First-principles data

tetragonal WO3 [P4/ncc], (100) surface plane, 7.9 Å thick film by DFT-PBEsol → electron affinity 6.91 eV [measured: WO3 (P21/c): electron affinity 6.4 eV]
monoclinic WMo3SeTe7 [Pm], sheet, 1-layer by vdW-DF-cx → work function 4.49 eV
orthorhombic W-Mo compound W2Mo [Cmmm], (010) surface plane, 4.8 Å thick film by DFT-r2SCAN → density of states within about 0.2 eV of the Fermi level 1.848 states/eV per atom
ZrPI [P3m1], sheet, 1 layer by PBE+D3(BJ) → hole mass (harmonic mean over directions) 0.342 m_e
In2Ga2S3Se [P3m1], neutral S interstitial, 32-atom cell, from the pure elements by PBE+D3(BJ) → formation energy 1.41 eV
monoclinic manganese indium vanadium oxide (MnInV2O8) [C2/m] by MACE-MPA-0 (machine-learned potential) → highest zone-centre vibration of the computed cell 870.7 cm⁻¹
anatase-type SnO2, (001) surface plane, 20.8 Å thick film by DFT-PBEsol (remark: doubtful: the k-mesh, or the interpolation on it, may be too coarse) → work function 6.11 eV [measured: SnO2 (P42/mnm): work function 4.9 eV]
L12 FeCu3 by DFT-PBEsol (remark: not the ground state) → shear modulus (Hill average) 36.57 GPa, Young's modulus (Hill average) 102.1 GPa, highest zone-centre vibration of the computed cell 254.0 cm⁻¹, largest spin moment on one atom 2.552 μB, Drude plasma energy (mean over directions) 5.173 eV, resistivity times mean free path, ρλ (mean over directions) 8.187 10⁻¹⁶ Ω m²
Al3S4 [Fd-3m], neutral S vacancy, 56-atom cell, Al-rich by AM05 (remark: doubtful) → formation energy 0.64 eV
D022 VAl3, point defect Si(Al) (site 1 of 2), sublattice concentration 1/27 by PET-MAD-S 1.6 (machine-learned potential) → substitution energy 0.21 eV
hexagonal strontium copper antimonide (SrCuSb) [P6_3/mmc] by TPSS → density of states within about 0.4 eV of the Fermi level 0.137 states/eV per atom
orthorhombic thallium chloride (TlCl) [Cmcm], point defect Br(Cl), sublattice concentration 1/12 by DFT-r2SCAN → lattice constant a 4.246 Å, lattice constant b 12.16 Å, lattice constant c 4.794 Å, mean distance from the doped site to its 5 nearest neighbours 3.256 Å, change in volume per atom 1.017 %